First-principles data

[r2SCAN+D3(BJ)] Mg2Cd3S4Te in I-4m2, Ag substituting for Cd (next to 4 S), 1 in 15: net magnetic moment of the simulation cell (spin only) = 1 μB, max. atomic spin moment ms = 0.130 μB